{"formula": "triclinic CaZn2(AsO4)2", "sg": "P-1, #2", "xc": "r2SCAN meta-GGA", "effective electron mass at 30° to the a direction [m_0]": 0.40, "electron m* at 19° relative to the c axis [m_0]": 0.44, "conduction-band effective mass 19° off the ac-plane normal [m_0]": 0.46}
{"formula": "MgPd6As", "sg": "P4/mmm", "xc": "r2SCAN meta-GGA", "orbital-resolved DOS at E_F for Pd 4d (eV⁻¹ per Pd atom)": 0.72, "orbital-resolved DOS at E_F for As 4s (eV⁻¹ per As atom)": 0.007, "orbital-resolved DOS at E_F for As 4p (eV⁻¹ per As atom)": 0.26}
{"formula": "AgAuZn6", "sg": "P-6m2", "xc": "r2SCAN meta-GGA", "density of states at the Fermi level [per eV per atom]": 0.20}
{"formula": "monoclinic cesium calcium manganese chloride CsCaMnCl6", "sg": "C2, #5", "xc": "HSE06 hybrid DFT", "calculated bandgap energy [eV]": 1.97}
{"formula": "trigonal lanthanum indium germanide La3In2Ge", "sg": "P-3m1, #164", "xc": "r2SCAN meta-GGA", "density of states at the Fermi level [per eV per atom]": 0.46}
{"formula": "orthorhombic sodium thallium copper telluride NaTl2CuTe2", "sg": "Ibam, #72", "xc": "r2SCAN+rVV10", "principal component of the electric field gradient at the sodium site [×10²¹ V/m²]": -0.51, "asymmetry parameter of the electric field gradient at Na": 0.70, "magnitude of the Na quadrupole coupling constant [MHz]": 1.29, "frequency of the uppermost Na NQR line [MHz]": 0.693, "principal component of the electric field gradient at the thallium site [×10²¹ V/m²]": -7.14, "asymmetry parameter of the electric field gradient at Tl": 0.21}
{"formula": "monoclinic Sr-Pt-Au compound SrPtAu11", "sg": "C2/m, #12", "xc": "r2SCAN meta-GGA", "ε_1 at 633 nm": -7.6, "imaginary part of the relative permittivity at 633 nm": 14}
{"formula": "orthorhombic strontium copper selenide SrCu2Se2", "sg": "Pnma, #62", "xc": "r2SCAN meta-GGA", "C44 [GPa]": 21.6, "C55 [GPa]": 31.4, "C66 [GPa]": 20.4}
{"formula": "tetragonal yttrium tantalum manganese silicide Y2TaMnSi2", "sg": "P-4m2, #115", "xc": "r2SCAN meta-GGA", "ε_1 at 633 nm": 5.7, "imaginary part of the relative permittivity at 633 nm": 15}
{"formula": "monoclinic rubidium strontium neptunium oxide Rb2Sr2NpO6", "sg": "C2/m, #12", "xc": "r2SCAN shifted to the HSE06 gap", "n(0)": 1.75, "clamped-ion dielectric permittivity ε(∞)": 3.06, "index of refraction at 589 nm": 1.78, "optical birefringence (λ → ∞)": 0.075, "birefringence value (Δn) at λ = 589 nm": 0.081, "Abbe coefficient": 38}
{"formula": "trigonal MnRhTeO6", "sg": "P-31c, #163", "xc": "r2SCAN+U", "μ_0M_s [T]": 0.46, "spin polarisation at the Fermi level [%]": 100}
{"formula": "Tl2OsCl2F4", "sg": "C2/m", "xc": "r2SCAN shifted to the HSE06 gap", "principal index of refraction at λ = 589 nm with vibration direction 64° from c": 1.70, "589 nm refractive index along an indicatrix axis inclined at 40° to a": 1.83, "refractive index at 589 nm for light polarized at 43° to b": 1.89}